[r2SCAN+rVV10] α-MoO3(010) (initially bare) at a coverage of 10.8 HF/nm², 1.29 nm² cell (remark: a rebuilt layer, which a real surface needn't reach; from a provisional projection; the slab may be too thin): mean ICOHP of the intact back bonds to Mo before the modification (surface O bonded to 1 H of the added atoms) = -7.20 eV, mean ICOHP of the intact back bonds to Mo after the modification (surface O bonded to 1 H of the added atoms) = -5.37 eV
[PBEsol on rescaled r2SCAN geometries] niobium arsenide (NbAs) in No. 109, self-supporting film (orientation (001), thickness 0.59 nm), 4 atomic layers, unlike faces with the top one Nb-terminated, with 8.3 H atoms/nm² adsorbed in an ordered layer on the top face (remark: this method missed its lab check on elements' work functions): work function (mean of the top and bottom faces) = 5.13 eV
[optB86b-vdW on r2SCAN geometries] titanium nitride (TiN) in No. 225, Ta interstitial defect (Ta_i) (remark: not checked against measurements; it pushes an atom of Ti off its site): solution energy (against bulk Ta) = 9.92 eV
[transition-state theory on rev-vdW-DF2//r2SCAN+rVV10] clean (110) surface of tungsten, reaction Hf(NO3)4 → HfN4O12* (with its ring open) at a full inhibitor layer of acetic acid (bound by AcOH → C2H3O2* + ½ H2; 7.4 per nm²), 1.48 nm² cell, gas at 10 Pa (remark: not checked against measurements; a higher saddle may lie on the way; an unconfirmed saddle; its electronic state is in doubt; other bonds change too; the adsorbed precursor is ionized, so this holds only at about one per cell; the inhibitors move aside, over an unknown barrier; with estimated vibrations): log10 of the net rate per site in s⁻¹, ignoring competing reactions (150 °C) = 1.6, log10 of the net rate per site in s⁻¹, ignoring competing reactions (250 °C) = 0.7, log10 of the net rate per site in s⁻¹, ignoring competing reactions (350 °C) = 0.2
[RPBE] 3-atom Ag cluster on θ-TaN(0001) with a full layer of NH in the sites of the next N, lowest form found, unreacted with the surface (remark: the same calculation in r2SCAN+rVV10 missed its lab check; an idealized termination): binding energy per atom against isolated adatoms (positive if bound) = 0.70 eV, energy to detach one atom as an isolated adatom = 0.81 eV, energy per atom relative to the bulk metal = 1.14 eV, binding energy per atom against free atoms (positive if bound) = 0.88 eV
[RPBE ΔSCF on r2SCAN+rVV10 geometries] clean C54-TiSi2(001), C atom (bonded to 2 H and 2 C; one of 2 alike) of intact adsorbed BuSH, coverage 0.64 per nm² (remark: its lab check passed, but had no case like this; the thin slab distorts; the surface is metastable, as it has a lower form; the hole is probably overscreened in this small cell): core-level C 1s binding energy (from the Fermi level, calibrated to one measured line) = 285.75 eV
[optB88-vdW//rev-vdW-DF2] Al(CH3)F2 on Al-terminated Al3Ta(110) (remark: the same calculation in rev-vdW-DF2 missed its lab check): adsorption energy (negative if bound) = -2.10 eV, formation energy (against Al(s), CH4(g), HF(g) and H2(g)) = -4.45 eV
[HSE06] interstitial H defect in the near-interface region of a HfO2/SiO2/Si0.75Ge0.25(001) stack with the Si0.75Ge0.25 strained to match Si, 6.6 Å into the Si0.75Ge0.25 from interface 4, the lower (001) face of Si0.75Ge0.25 against SiO2, bonded to 2 Si at charge +1, bonded to 1 Si at charge -1 (remark: one site in one model; a metastable level; this method missed its lab check): transition level above valence band of Si0.75Ge0.25 (0/-1) = 0.31 eV, transition level below conduction band of Si0.75Ge0.25 (0/-1) = 0.60 eV, transition level above valence band of amorphous HfO2 (0/-1) = 3.79 eV, transition level below conduction band of amorphous HfO2 (0/-1) = 1.77 eV, transition level above valence band of amorphous SiO2 (0/-1) = 4.36 eV, transition level below conduction band of amorphous SiO2 (0/-1) = 3.11 eV
[PBEsol on r2SCAN+rVV10 geometries] wurtzite GaN(0001) film sandwiched between Si-terminated NiSi2(111) electrodes under short-circuit conditions, 8 cation planes thick, fluorite-type NiSi2 strained to fit the film, abrupt single-domain model (remark: the same calculation in HSE06 missed its lab check; carriers spilled into the film in r2SCAN+rVV10, so barriers and fields reflect a pinned band edge, not the interface; in GaN, electron barriers came out too high and hole barriers too low): electron barrier (interface that the polarization points away from) = -0.34 eV, electron barrier (interface that the polarization points toward) = 0.64 eV, hole barrier (interface that the polarization points away from) = 2.23 eV, hole barrier (interface that the polarization points toward) = 1.26 eV
[rev-vdW-DF2] Hf(N(CH3)2)3N adsorbed on Hf/N-terminated HfN(100) (remark: this method missed its lab check; the program warned about an electronic state): formation energy (against Hf(s), CH4(g), NH3(g) and H2(g)) = 0.33 eV
[r2SCAN with semicore states] a-InGaZnO (In:Ga:Zn = 2:2:1), Ga atom (bonded to 4 O at 1.80 to 1.93 Å), defect-free, quenched sample 4 (remark: such values missed their lab check; a learned potential made the glass): quadrupole coupling C_Q of ⁷¹Ga = 26.3 MHz
[r²SCAN] monoclinic ZrO2 in P21/c, Ag on Zr's site, in its lowest form at each charge (remark: not checked against measurements): lowest principal value of the elastic dipole (positive if it expands the crystal) (charge -3, Fermi level at the valence band top) = 6.8 eV, middle principal value of the elastic dipole (positive if it expands the crystal) (charge -3, Fermi level at the valence band top) = 13.7 eV, highest principal value of the elastic dipole (positive if it expands the crystal) (charge -3, Fermi level at the valence band top) = 22.5 eV
[optB88-vdW//r2SCAN+rVV10] clean (110) surface of molybdenum, reaction [C5H13O2Si]* + Mo(PhEt)2 → [C5H13O2Si]Mo(PhEt)* + PhEt (Mo(PhEt)2 = bis(ethylbenzene)molybdenum) at a full inhibitor layer of trimethoxy(propyl)silane (bound by Si(nPr)(OMe)3 → SiC5H13O2* + CH2O* + ½ H2; 2.0 per nm²), 1.54 nm² cell (remark: not checked against measurements; from a constrained structure, not a true saddle): transition-state energy (relative to the separated reactants) = 0.75 eV, activation barrier (from the adsorbed state) = 1.85 eV
[r²SCAN] amorphous Ga-Zn oxide (Ga:Zn = 1:5), Zn atom (neighbours O at 1.96, 2.03 and 2.03 Å; H at 1.65 Å; nearest metal Zn at 2.77 Å; 1.65 Å from the defect) at interstitial H (charge -1; as H on metal; nearest metals Zn at 1.6 Å, Zn at 1.8 Å, Zn at 2.6 Å, Ga at 2.9 Å and Zn at 3.2 Å) (remark: such values missed their lab check; a learned potential made the glass; usually not the lowest form at this charge): quadrupole coupling C_Q of ⁶⁷Zn = 18.6 MHz, field-gradient asymmetry η = 0.34
[r2SCAN+rVV10] one Re atom on free-standing graphene with a six-atom hole (one ring) whose 6 rim atoms each carry one F (remark: this method missed its lab check; a second code binds it more weakly; a lower state that displaces an atom of the sheet isn't counted): binding energy (at its deepest site, against the free atom, positive if bound) = 0.87 eV
[r²SCAN] amorphous In-Ga-Zn oxide (In:Ga:Zn = 1:1:4), O atom (bonded to 1 In and 2 Zn; to 1 In and 3 Zn without the defect; 2.49 Å from the defect) at an O vacancy holding one H (charge +1; as H on metal; the missing O was bonded to 1 Ga and 3 Zn; nearest metals Ga at 1.7 Å, Zn at 1.9 Å, Zn at 2.5 Å, Zn at 2.6 Å and Zn at 3.2 Å) (remark: such values missed their lab check; a learned potential made the glass; includes a lasting rearrangement of the glass): quadrupole coupling C_Q of ¹⁷O = 4.84 MHz, field-gradient asymmetry η = 0.37
[r²SCAN] a-InGaZnO (In:Ga:Zn = 2:1:2), O atom (bonded to 1 In, 1 Ga and 1 Zn; to 2 In, 1 Ga and 1 Zn without the defect; 2.32 Å from the defect) at an O vacancy (charge 0; the missing O was bonded to 1 In and 2 Ga; nearest metals Ga at 1.2 Å, In at 1.9 Å, Ga at 2.1 Å, Ga at 3.3 Å and Zn at 3.4 Å) (remark: such values missed their lab check; a learned potential made the glass; it may ionize in a larger cell; the sign means little, as η is near 1): quadrupole coupling C_Q of ¹⁷O = -4.38 MHz, field-gradient asymmetry η = 0.94
[HSE06] Si- and Sn-codoped o-HfO2 (Pca2₁), Si at 3.12% and Sn at 3.12% of the cation sublattice, stress-free, one quasi-random Hf30SiSnO64 cell, single domain, axis 1 the long one and 3 along the polarization as counted from fluorite (remark: not checked against measurements): piezoelectric constant d33 = -3.1 pm/V, piezoelectric constant d31 = -9.6 pm/V, piezoelectric constant d32 = -0.8 pm/V, piezoelectric constant d15 = -10.4 pm/V, piezoelectric constant d24 = 6.9 pm/V, piezoelectric constant d33,f of a clamped film (along c) = -4.77 pm/V
[r²SCAN] LiTaO3 in R3c, LiNbO3-type structure, in tension along [0001], other stresses relaxed (remark: not checked against measurements; in r2SCAN an instability sets in before the peak): engineering tensile strain at the peak stress = 20 %
[r2SCAN with HSE06 band edges] alpha-beryllium oxide, Mo interstitial defect (Mo_i) (remark: a lower state may be missing; less sure for a partly filled d or f shell; an unsure finite-size correction; the host's gap may be too narrow; the guest may have taken a host atom's site): transition level above valence band (+4/+3) = 1.66 eV, transition level below conduction band (+4/+3) = 7.90 eV
[r²SCAN] a-InGaZnO (In:Ga:Zn = 1:2:1), Ga atom (bonded to 5 O; 2.50 Å from the defect) at interstitial H (charge +1; as a hydroxyl; nearest metals Ga at 2.5 Å, In at 2.7 Å, Zn at 2.7 Å, In at 2.9 Å and Ga at 2.9 Å) (remark: such values missed their lab check; a learned potential made the glass): quadrupole coupling C_Q of ⁷¹Ga = -21.1 MHz, field-gradient asymmetry η = 0.72
[r2SCAN+rVV10] pristine ruthenium (0001) substrate, surface Ru atom (bonded to 9 Ru, and to N of the adsorbate; 0.1 Å above the adsorbate-free surface's top heavy atom; one of 3 alike) beside the adsorbed product of the step Ti(NMe2)3* → Ti(NMe2)2* + NMe2* (earlier: Ti(NMe2)4 dissociates at its bond to NMe2), coverage 0.99 per nm² (remark: the product may have lower forms): shortest bond length Ru-Ru = 2.62 Å, longest bond length Ru-Ru = 2.75 Å, bond length Ru-N (to the adsorbate) = 2.14 Å
[r2SCAN+rVV10] polar orthorhombic (Pca21) Hf0.25Zr0.75O2, stress-free, one quasi-random Zr24Hf8O64 cell, uniform polarization reversal with the polar and spacer layers swapping roles (remark: another path to the same state is lower): volume per cation site (at the transition state) = 36.08 Å³, theoretical band gap (at the transition state) = 5.2 eV
[PBEsol] platinum (Pt) in No. 225, substitutional Ir (Ir_Pt) (remark: this method missed its lab check): relaxation volume = -1.0 Å³, slope of the formation energy with tensile biaxial strain in the (111) plane = 14 meV/%, slope of the formation energy with tensile strain under uniaxial stress along [100] = 3 meV/%
[scalar-relativistic MP2] an isolated pair of neutral Ne and Ta atoms, lowest electronic state found, spin-unrestricted (remark: unlike r2SCAN's): net number of unpaired spins (1.3 Å apart) = 1
[PBE0-D3(BJ)] gas-phase reaction TaF4(NiPr2) → TaF4 + NiPr2 (remark: not checked against measurements): bond dissociation enthalpy at 298 K = 346.3 kJ/mol, reaction entropy at 298 K and 1 bar = 196 J/(mol K)
[ωB97M-V/SMD//B3LYP-D4] aqueous Si(NHSiH3)(OSiH3)(OH)-NHSiH3 + H3PO4 reaction (Si–N cleavage, silicon oxynitride cluster model), 3 further explicit waters, etchant at 1 mol/L, associative path (remark: this method missed its lab check): electronic energy of the reactant complex relative to the separated reactants = -42.0 kJ/mol, electronic energy of the first transition state relative to the separated reactants (Si-O forms) = -43.8 kJ/mol, electronic energy of the intermediate relative to the separated reactants (adduct) = -80.6 kJ/mol, electronic energy of the second transition state relative to the separated reactants (Si-N breaks) = -58.6 kJ/mol, electronic energy of the product complex relative to the separated reactants = -106.9 kJ/mol
[RPBE ΔSCF on r2SCAN+rVV10 geometries] p(2×2)-O/Ir(111) (0.25 ML, fcc hollow), N atom (bonded to 3 C, and to Ir of the surface) of intact adsorbed NMe3, coverage 0.98 per nm² (remark: its lab check passed, but had no case like this): core-level N 1s binding energy (from the Fermi level, calibrated to one measured line) = 399.85 eV
[r2SCAN+rVV10] Si0.5Ge0.5(100) (2×1) reconstruction with one F on each atom of the dimers, etch step F2(g) → F (on a further Ge and a further Si) + F (on the site's own Si), with the surface's Ge-Si parted (the first reaction of F2 near the Si-Ge dimer bond of (*Ge)2(*GeF)SiF), at a site where one Ge atom starts bonded to F at 1.74, Si at 2.40, Si at 2.41, Si at 2.46 Å, 1.22 nm² cell (remark: one random arrangement of the alloy; the saddle may be that of another motion): F-F distance at the transition state (a bond that the reaction breaks) = 1.40 Å, lower bound on the transition state's imaginary frequency = 67 cm-1
[a collision-limit estimate on r2SCAN-D4//PBE0-D3(BJ)] gas-phase reaction MoCl5(OH) → MoCl5 + OH (remark: not checked against measurements): log10 of an upper bound on the high-pressure rate constant in s⁻¹ (200 °C) = -6.5, log10 of an upper bound on the high-pressure rate constant in s⁻¹ (300 °C) = -2.3, log10 of an upper bound on the high-pressure rate constant in s⁻¹ (400 °C) = 0.6
[r²SCAN] palladium (Pd) in No. 225, in shear on (111) along [11-2], other stresses relaxed (remark: a lower, probably false magnetic state was set aside): lowest phonon frequency (over a small supercell's wavevectors without the translations, negative if imaginary, at 17.5% shear strain) = 1.64 THz
[r2SCAN+rVV10] vacancy-compensated Sb-doped Pca2₁ Hf0.5Zr0.5O2, Sb on 18.8% of cation sites and vacancies on 4.69% of O sites, stress-free, one quasi-random Hf13Zr13Sb6O61 cell, uniform polarization reversal with oxygen crossing the cation planes, through Pbcm: mean travel of the anions relative to the cations = 0.768 Å, effective charge of an anion over its travel = -2.17 e